Within N12, Be4Se3O [P-43m] (-2% uniaxial strain along [110]) is found to have a V/N of 13 Å3/atom.

Within HISS, CSn3 [P3m1] is found to have a V/N of 23 Å3/atom.